compound  symmetry  functional  result
PuTl3F7  Cm  r2SCAN+U  site moments (Pu) 3.51 μB
CaCu3Mn3RuO12  R-3  r2SCAN+U  site moments (Cu) -0.62 μB; site moments (Mn) 2.90 μB; site moments (Ru) 1.32 μB
Y3CoNi8  R-3m  DFT (r2SCAN)  site moments (Co) 1.39 μB
ScCeSb  I4/mmm  r2SCAN+rVV10  site moments (Ce) 1.39 μB; site moments (Sc) 0.64 μB; site moments (Sb) -0.06 μB
RbKUF6  P-31c  r2SCAN+U  site moments (U) 1.66 μB
Sr3As  R-3m  r2SCAN+rVV10  site moments (As) 0.05 μB
Ni12IrZn3  P4/mmm  DFT (r2SCAN)  site moments (Ir) 0.74 μB
InGdF6  Fm-3m  DFT (r2SCAN)  site moments (Gd) 6.84 μB
C17H13ClCuN4O4  P-1  r2SCAN+rVV10  site moments (Cu) 0.65 μB
FeHfSi  Pnma  DFT (r2SCAN)  site moments (Hf) -0.09 μB; site moments (Fe) 2.25 μB
La6MnBi2  P-62m  r2SCAN+rVV10  site moments (Mn) -4.10 μB
SnFe4Nb  F-43m  DFT (r2SCAN)  site moments (Nb) -0.99 μB; site moments (Fe) 2.67 μB
Co4UB4  P42/nmc  DFT (r2SCAN)  site moments (U) 1.48 μB
C10H13Cl3CoN4  Cc  r2SCAN+rVV10  site moments (Co) 2.40 μB
Pu2Ti2O5Te2  I4/mmm  r2SCAN+rVV10  site moments (Pu) 4.31 μB; site moments (Ti) 0.17 μB; site moments (Te) -0.13 μB
RhNi8Co2  C2/m  DFT (r2SCAN)  site moments (Co) 2.03 μB; site moments (Rh) 0.75 μB